compound	space group	case	method	remark	net spin magnetization integrated over the cell [μB]	maximum site-projected spin moment [μB]
1T-tin(IV) selenide	P-3m1	phosphorus atom occupying a tin lattice site, on 1 of 9 sublattice sites	rVV10	doubtful	0.459	0.055
Li2MnTeO6	C2	neutral oxygen-site vacancy (site 3 of 3), supercell size: 30 atoms	r²SCAN	-	9	2.614